compound & space group & theory & mean spins with what they induce (Co) [μB] \\
\hline
KLiCoO3 & Cmcm & r²SCAN & 2.9 \\